Calculated properties

Task: estimate the r²SCAN result for TaIn$_2$ (space group P4/mmm).
Answer: average DOS within approximately ±0.4 eV of the Fermi level 0.382 states/eV per atom and largest normal-mode wavenumber at the simulation cell's Brillouin-zone center 181.7 cm⁻¹